According to DFT (r2SCAN), VFeB (space group Cmcm) has a density of 6.58 g cm⁻³, a ΔE vs. competing phases of 50 meV per atom and a cohesive energy of 5.74 eV atom⁻¹.

At the DFT (r2SCAN) level, cubic TiPd2Cd intermetallic (space group Fm-3m) shows a density of 9.59 g cm⁻³, a cohesive energy of 3.97 eV atom⁻¹ and a DOS at the Fermi level of 0.73 per eV per atom.

According to DFT (PBE), FeSnTe2 (space group P-1) has a heat of formation of -0.13 eV atom⁻¹.

At the DFT (r2SCAN) level, monoclinic zinc palladium oxide Zn2PdO3 (space group P2/m) shows a K0 of 108 GPa.

According to r²SCAN+U, tetragonal cobalt manganese oxide CoMnO2 (space group P-4m2) has a max. atomic moment of 3.97 μB, a volume magnetization μ0M of 0.00 T and an E(lowest non-FM order) − E(FM) of -151 meV per magnetic atom.

According to r²SCAN+rVV10, δ-rubidium lead triiodide has a density of 5.28 g cm⁻³, a ΔE vs. competing phases of -15 meV per atom and a cohesive energy of 2.81 eV atom⁻¹.

According to DFT (r2SCAN), CaBe2Ge2-type CeNi2As2 has a heat of formation of -0.90 eV atom⁻¹.

According to DFT (r2SCAN), orthorhombic cesium nickel fluoride CsNiF4 (space group Pbam) has a density of 4.82 g cm⁻³, a ΔE vs. competing phases of 55 meV per atom and a cohesive energy of 3.87 eV atom⁻¹.

According to DFT (r2SCAN), hexagonal Th4U3Tc3 intermetallic (space group P6_3mc) (ISPIN = 1) has a density of 12.91 g cm⁻³, a cohesive energy of 5.92 eV atom⁻¹ and a DOS at the Fermi level of 1.215 per eV per atom.

At the RPBE level, HoNiSb2 (space group P4/nmm) (compare: mixture) (remark: 4f levels left out) shows an electronic band gap from the Hammer–Hansen–Nørskov (RPBE) functional of 0.00 eV.

At the r²SCAN+U level, orthorhombic barium iron oxide BaFe4O7 (space group Pmmn) shows a net spin moment of 0.00 Bohr magnetons per atom.

According to DFT (r2SCAN), hexagonal Ti4Ni3 intermetallic (space group P6/mmm) has a density of 6.43 g cm⁻³, a cohesive energy of 4.99 eV atom⁻¹ and a DOS at the Fermi level of 0.901 per eV per atom.